r2SCAN+rVV10 gives the band of the O-H stretch of hydrogen-bonded OH bonded to Si (the higher in wavenumber of 2 such; one mode per cell) at the reacting site after the step Ge-O-H* + HfCl4 → Ge-O-HfCl3* + HCl (earlier: GeCl4 binds at O-H and loses Cl as HCl, then H2O replaces the grafted group's Cl with OH, releasing HCl (three times)) on (101)-oriented alpha-cristobalite SiO2 with 4.9 Q3 Si-OH surface sites per nm² (in-plane cell area of 1.6 nm²) (remark: the product may have lower forms) an average bond length for the stretching mode of 0.973 Å, a bond-projected interatomic force constant in Cartesian coordinates of 43.5 eV/Å² and a HB length (H...Cl) of 2.14 Å.